DFT results

According to r2SCAN+rVV10, the reaction O-[C4H12NSi]* + Hf(NMe2)4 → O-Hf(NMe2)3* + [C4H12NSi]NMe2 (Hf(NMe2)4 = tetrakis(dimethylamido)hafnium) at a full inhibitor layer of bis(dimethylamino)dimethylsilane (bound by SiMe2(NMe2)2 + H* → SiC4H12N* + C2H7N; 0.7 per nm²) on methylated a-SiO2 representing SiOCH, with surface densities of 2.8 nm⁻² for Si-CH3 and 1.4 nm⁻² for OH (supercell area of 1.45 nm²) (remark: one patch of a glass that a learned potential made; the slab may have a lower form) has a Si–N distance of the forming or breaking bond in the activated complex of 2.36 Å, a Hf–O distance of the forming or breaking bond in the activated complex of 3.01 Å, a Si–O distance of the forming or breaking bond in the activated complex of 1.79 Å and a Hf–N distance of the forming or breaking bond in the activated complex of 2.17 Å.